ordered Mg₀.₈Zn₀.₂Cu in P4/mmm, (110) face, slab thickness = 8.7 Å by vdW-DF2 → E_vac − EF 3.49 eV
Ba1 Ga2 Si2 Sr2 in Immm, (100) face, slab thickness = 10.4 Å by HSE06 hybrid DFT → E_vac − EF 3.18 eV
Co4 Fe1 Mn5 in P4/mmm, (110) face, slab thickness = 5.9 Å by DFT (PBEsol) (remark: doubtful) → E_vac − EF 4.85 eV
Au1 Cu1 Rh1 Zn1 in F-43m, (110) face, slab thickness = 6.4 Å by r²SCAN+D3(BJ)+SOC → E_vac − EF 4.89 eV
manganese metal in P6₃/mmc, (0001) face, slab thickness = 4.0 Å by vdW-DF3-opt1 → E_vac − EF 5.16 eV; vs measured: Mn (I-43m): work function = 4.08 eV (photoelectric)
ThCr2Si2-type BaRh₂As₂, (101) face, slab thickness = 7.7 Å by DFT (PBEsol) → E_vac − EF 3.80 eV
Ag3 Ir1 Y4 in P4/mmm, (110) face, slab thickness = 4.9 Å by r²SCAN+rVV10 → E_vac − EF 3.22 eV
ScAl2Si2 in P-3m1, (0001) surface, 12.3 Å film by SCAN+rVV10 → E_vac − EF 4.21 eV
Hf1 Ir2 Sc2 in P-3m1, (11-20) face, slab thickness = 4.5 Å by r²SCAN+SOC → E_vac − EF 3.56 eV
Au8 Hf2 Zn1 in Immm, (001) face, slab thickness = 12.7 Å by HSE06 hybrid DFT → E_vac − EF 4.22 eV
Mg2PtSn in P4/mmm, (110) surface, 4.4 Å film by DFT (PBEsol) → E_vac − EF 3.93 eV
Ni4 Ta3 in I4/mmm, (100) face, slab thickness = 4.7 Å by HSE06 hybrid DFT → E_vac − EF 4.19 eV
Ga3 La1 Rh1 in I4mm, (100) face, slab thickness = 8.6 Å by DFT-LDA → E_vac − EF 4.15 eV
FePt8 in I4/mmm, (100) surface, 8.3 Å film by DFT (PBEsol) → E_vac − EF 5.38 eV
Ge1 Ir1 Mg1 Ru1 in F-43m, (110) face, slab thickness = 4.3 Å by r2SCAN meta-GGA → E_vac − EF 4.25 eV
Co1 W1 in P6₃/mmc, (10-10) face, slab thickness = 12.4 Å by DFT (PBEsol) → E_vac − EF 4.85 eV
CaMgLa2 in P4mm, (110) surface, 10.4 Å film by r²SCAN+SOC → E_vac − EF 2.83 eV
Ce1 Hg3 in P6₃/mmc, (0001) face, slab thickness = 7.4 Å by DFT (PBEsol) → E_vac − EF 3.61 eV
As1 La2 Pd1 in Cmcm, (001) face, slab thickness = 8.7 Å by rMS-RPBEl → E_vac − EF 2.67 eV
Ga1 Mg2 Pt1 Sr1 in I4mm, (100) face, slab thickness = 6.6 Å by r²SCAN+SOC → E_vac − EF 3.37 eV
Cr5 Fe3 in Cmmm, (010) face, slab thickness = 5.9 Å by DFT (PBEsol) (remark: doubtful) → E_vac − EF 4.97 eV
Au1 Ca5 Pd4 in P4/mmm, (110) face, slab thickness = 9.9 Å by HISS → E_vac − EF 2.99 eV
CrPd2Au6 in C2/m, (010) surface, 6.0 Å film by WC (remark: not the ground state) → E_vac − EF 4.90 eV
TaSiP, (100) film, about 8 Å thick (on the ordered crystal's own axes), with V for the outermost Ta by HSE06 hybrid DFT (remark: doubtful) → E_vac − EF 4.95 eV